Computed values

Task: estimate the r2SCAN result for Cu4MgO3 (space group C2/c).
Answer: formation energy from the elements -1.0 eV/atom